According to optB86b-vdW on r2SCAN geometries, Ir impurity in zirconium diboride in P6/mmm, hexagonal (chemical potentials bounded by the elemental phases or spontaneous vacancy formation, competing compounds not considered) (remark: the same calculation in r2SCAN missed its lab check; may not be converged with the cell's size; this route is in doubt) has an equilibrium E_a for Zr-vacancy-assisted diffusion from the ground-state site, Zr-rich of 11.89 eV and an equilibrium activation energy Q for diffusion via Zr vacancies in the B-rich limit, measured from its lowest-energy site of 6.30 eV.